First-principles data

Sb1 Se3 Te1 V1, ultrathin sheet
functional: PBE
remark: doubtful: it includes the strain energy of another functional's geometry
ΔE_mix vs. isostructural 2D SbVSe₄ and 2D SbVTe₄: -2.712 meV atom⁻¹